Calculated properties

[r²SCAN+rVV10] tetragonal Mg2CrAsSe [P4/nmm, no. 129]: net magnetic moment μ = 0.0 μ_B/atom